Computed values

DFT (r2SCAN) predicts that an O atom (bonded to 2 In and 1 Zn; 2.81 Å from the defect) at an O vacancy (charge 0; the missing O was bonded to 3 In; nearest metals In at 1.8 Å, In at 1.9 Å, In at 2.2 Å, Zn at 3.4 Å and Zn at 3.5 Å) in amorphous In-Zn oxide (In:Zn = 5:1) (remark: not checked against measurements; a learned potential made the glass; it may ionize in a larger cell; includes a lasting rearrangement of the glass; with the core hole its sign may differ) has an initial-state O 1s core-level binding energy shift relative to the O average in the defect-free film of -0.59 eV and an O 1s BE shift (initial state only, same atom, defective minus pristine) of 0.24 eV.